[r2SCAN+rVV10] (Y, F) co-substituted perovskite SrTiO₃ (1 Y on Ti sites and 1 F on O sites per 8 formula units), lowest arrangement found, stress-free, space group P1 (remark: not checked against measurements): maximum O displacement from the ideal position = 0.49 angstrom, maximum F displacement from the ideal position = 0.51 angstrom
[r2SCAN+rVV10] perovskite SrTiO3 with 4 Ba for Sr in 8 formula units, one quasi-random cell, (111) film at +2% biaxial strain, space group Cc (remark: not checked against measurements; for one orientation of the dopants): maximum O displacement from the ideal position = 0.06 angstrom